When the (10-10) hexagonal GaPdU surface (#189) (5.9 Å thick layer) is calculated with DFT-PBEsol, the average nearest-neighbor distance is 2.677 Å, the z_max − z_min of the slab's atomic positions is 4.445 Å and the shortest interatomic distance is 2.569 Å.

We ran DFT-r2SCAN on the (010) surface of Ca2AuGe2 (C2/m) (8.9 Å film) and found that its average nearest-neighbor distance is 2.713 Å, its z_max − z_min of the slab's atomic positions is 7.064 Å and its shortest interatomic distance is 2.387 Å.

We ran DFT-PBEsol on a (100)-oriented film of AlAsB2P2 (slab thickness of about 9 Å, indexed in the ordered cell, As atoms nearest the surface replaced with N) and found that its average nearest-neighbor distance is 1.977 Å, its separation of the outermost nuclei along the surface normal is 7.402 Å and its dNN between a substituted site and the rest of the film is 1.495 Å.

When a (001)-oriented film of Au4Cu2Zn3 (slab thickness of about 12 Å, indexed in the ordered cell, Au atoms nearest the surface replaced with Pd) is calculated with DFT-PBEsol, the average nearest-neighbor distance is 2.577 Å, the separation of the outermost nuclei along the surface normal is 9.380 Å and the dNN between a substituted site and the rest of the film is 2.516 Å.

When a (100) film of BeCN2 (about 9 Å thick (on the ordered crystal's own axes), with Ge for the outermost C) is calculated with DFT-PBEsol, the average nearest-neighbor distance is 1.442 Å, the separation of the outermost nuclei along the surface normal is 8.625 Å and the dNN between a substituted site and the rest of the film is 1.649 Å.

When a (100)-oriented film of BiLa2Rh2 (slab thickness of about 8 Å, indexed in the ordered cell, La atoms nearest the surface replaced with Pr) is calculated with DFT-PBEsol, the average nearest-neighbor distance is 2.666 Å, the separation of the outermost nuclei along the surface normal is 6.182 Å and the dNN between a substituted site and the rest of the film is 2.579 Å.

We ran r2SCAN+D3(BJ) on an atomically thin sheet of monoclinic HfSe8Ti2V (#10) (2-layer slab) and found that its average nearest-neighbor distance is 2.546 Å, its separation of the outermost nuclei along the surface normal is 9.247 Å and its mean interlayer distance is 6.127 Å.

We ran DFT-r2SCAN on the (110) tetragonal Hf3Pd5 surface (#123) (9.6 Å thick layer) and found that its average nearest-neighbor distance is 2.704 Å, its z_max − z_min of the slab's atomic positions is 7.229 Å and its shortest interatomic distance is 2.669 Å.

When the (100) surface of BaMg2Ga6 (Immm) (8.6 Å film) is calculated with DFT-r2SCAN, the average nearest-neighbor distance is 2.646 Å, the z_max − z_min of the slab's atomic positions is 6.815 Å and the shortest interatomic distance is 2.470 Å.

When the (010) orthorhombic SSeZr surface (#62) (7.7 Å thick layer) is calculated with DFT-HSE06, the average nearest-neighbor distance is 2.494 Å, the z_max − z_min of the slab's atomic positions is 6.869 Å and the shortest interatomic distance is 2.400 Å.

When the (10-10) hexagonal AgBiCa surface (#186) (16.7 Å thick layer) is calculated with DFT-r2SCAN, the average nearest-neighbor distance is 2.945 Å, the z_max − z_min of the slab's atomic positions is 15.58 Å and the shortest interatomic distance is 2.802 Å.

When the (11-20) hexagonal AuSiY surface (#187) (8.5 Å thick layer) is calculated with DFT-r2SCAN, the average nearest-neighbor distance is 2.617 Å, the z_max − z_min of the slab's atomic positions is 6.521 Å and the shortest interatomic distance is 2.412 Å.

When the (10-10) hexagonal BiCaCu surface (#189) (12.4 Å thick layer) is calculated with DFT-r2SCAN, the average nearest-neighbor distance is 2.833 Å, the z_max − z_min of the slab's atomic positions is 11.53 Å and the shortest interatomic distance is 2.513 Å.

When the (001) surface of VW (Fd-3m) (12.2 Å film) is calculated with DFT-r2SCAN, the average nearest-neighbor distance is 2.621 Å, the z_max − z_min of the slab's atomic positions is 10.68 Å and the shortest interatomic distance is 2.571 Å.

We ran DFT-PBEsol on the (100) orthorhombic Ge2Sc surface (#63) (5.8 Å thick layer) and found that its average nearest-neighbor distance is 2.683 Å, its z_max − z_min of the slab's atomic positions is 4.337 Å and its shortest interatomic distance is 2.598 Å.

We ran DFT-r2SCAN on the (100) surface of BaTiPt (P4/nmm) (11.3 Å film) and found that its average nearest-neighbor distance is 2.807 Å, its z_max − z_min of the slab's atomic positions is 9.918 Å and its shortest interatomic distance is 2.434 Å.

We ran DFT-r2SCAN on the (11-20) trigonal Mg6Pd2Zn surface (#164) (9.2 Å thick layer) and found that its average nearest-neighbor distance is 2.692 Å, its z_max − z_min of the slab's atomic positions is 7.407 Å and its shortest interatomic distance is 2.547 Å.

When the (111) cubic In2Rh surface (#225) (3.6 Å thick layer) is calculated with DFT-r2SCAN, the average nearest-neighbor distance is 2.726 Å, the z_max − z_min of the slab's atomic positions is 1.758 Å and the shortest interatomic distance is 2.726 Å.

When the (001) orthorhombic CsI3Yb surface (#62) (4.2 Å thick layer) is calculated with DFT-PBEsol, the average nearest-neighbor distance is 3.144 Å, the z_max − z_min of the slab's atomic positions is 2.815 Å and the shortest interatomic distance is 2.960 Å.

We ran DFT-r2SCAN on the (001) monoclinic Ag6Au3In2 surface (#12) (10.1 Å thick layer) and found that its average nearest-neighbor distance is 2.818 Å, its z_max − z_min of the slab's atomic positions is 8.964 Å and its shortest interatomic distance is 2.784 Å.

When a (100)-oriented film of AuCuZr (roughly 8 Å in thickness, outermost Au sites occupied by Ti) is calculated with DFT-PBEsol, the average nearest-neighbor distance is 2.684 Å, the separation of the outermost nuclei along the surface normal is 6.794 Å and the dNN between a substituted site and the rest of the film is 2.639 Å.

We ran DFT-r2SCAN on the (110) surface of Pt2Pd3Cu (P4/mmm) (3.9 Å film) and found that its average nearest-neighbor distance is 2.615 Å, its z_max − z_min of the slab's atomic positions is 2.097 Å and its shortest interatomic distance is 2.545 Å.

We ran DFT-r2SCAN on the (001) monoclinic Ag2Ga2Zn3 surface (#12) (13.0 Å thick layer) and found that its average nearest-neighbor distance is 2.662 Å, its z_max − z_min of the slab's atomic positions is 11.99 Å and its shortest interatomic distance is 2.626 Å.

We ran DFT-r2SCAN on the (11-20) rhombohedral Ca2Ga2Mg2Sr surface (#166) (7.3 Å thick layer) and found that its average nearest-neighbor distance is 2.974 Å, its z_max − z_min of the slab's atomic positions is 5.874 Å and its shortest interatomic distance is 2.742 Å.